First-principles data

compound; space group; functional; largest principal Born charge of Nb [e]
Ga4NbO8; C2/m, monoclinic; derived from Berry phases for the Born charges (r2SCAN); 6.23